| Formula | Symmetry | Method | Result |
|---|---|---|---|
| NbTe4I | C2/m, No. 12 | r²SCAN+D4 | electron effective mass for density of states calculations 2.33 m₀; smallest vertical gap to the next band up among states near the conduction band edge 0.46 eV; m*_e along the lightest axis 0.55 m₀; largest principal value of the conduction-band effective mass tensor 8.49 m₀; energy separation to the next conduction band at the CBM 1.11 eV; valence-band DOS effective mass 0.75 m₀ |
| tetragonal SnTiO3 | - | r²SCAN+rVV10 | electron effective mass for density of states calculations 3.53 m₀; m*_e along the lightest axis 0.83 m₀; energy separation to the next conduction band at the CBM 2.13 eV; valence-band DOS effective mass 0.97 m₀; effective hole mass m_h* along the direction of smallest mass 0.40 m₀; hole effective mass in the heaviest direction 1.24 m₀ |
| TlIn5S8 | Cm | DFT-r2SCAN | electron effective mass for density of states calculations 0.84 m₀; m*_e along the lightest axis 0.37 m₀; largest principal value of the conduction-band effective mass tensor 1.50 m₀; energy separation to the next conduction band at the CBM 0.66 eV; valence-band DOS effective mass 3.84 m₀; effective hole mass m_h* along the direction of smallest mass 0.94 m₀ |
| CdAgPS4 | I-4, No. 82 | r²SCAN+rVV10 | electron effective mass for density of states calculations 0.313 m₀; m*_e along the lightest axis 0.285 m₀; largest principal value of the conduction-band effective mass tensor 0.416 m₀; smallest vertical energy difference between the electron band and the next band near the CB edge 1.17 eV; valence-band DOS effective mass 1.642 m₀; effective hole mass m_h* along the direction of smallest mass 0.752 m₀ |
| CaSrTe2O6 | P-1, No. 2 | DFT-r2SCAN | electron effective mass for density of states calculations 2.08 m₀; m*_e along the lightest axis 0.83 m₀; largest principal value of the conduction-band effective mass tensor 3.38 m₀; energy separation to the next conduction band at the CBM 0.20 eV; valence-band DOS effective mass 7.03 m₀; effective hole mass m_h* along the direction of smallest mass 2.20 m₀ |
| barium monoferrite (Fe2BaS4) | I4/m, No. 87 | DFT-r2SCAN | electron effective mass for density of states calculations 6.90 m₀; m*_e along the lightest axis 2.97 m₀; largest principal value of the conduction-band effective mass tensor 3.05 m₀; energy separation to the next conduction band at the CBM 0.10 eV; valence-band DOS effective mass 6.78 m₀; effective hole mass m_h* along the direction of smallest mass 0.77 m₀ |
| PtI2 | Pnma, No. 62 | r²SCAN+D4 | electron effective mass for density of states calculations 5.16 m₀; smallest vertical gap to the next band up among states near the conduction band edge 0.00 eV; m*_e along the lightest axis 0.31 m₀; largest principal value of the conduction-band effective mass tensor 9.90 m₀; energy separation to the next conduction band at the CBM 0.11 eV; valence-band DOS effective mass 2.43 m₀ |
| beta-Mg3As2 | P-3m1 | r²SCAN+rVV10 | electron effective mass for density of states calculations 0.56 m₀; m*_e along the lightest axis 0.24 m₀; largest principal value of the conduction-band effective mass tensor 0.38 m₀; energy separation to the next conduction band at the CBM 3.79 eV; valence-band DOS effective mass 0.61 m₀; effective hole mass m_h* along the direction of smallest mass 0.13 m₀ |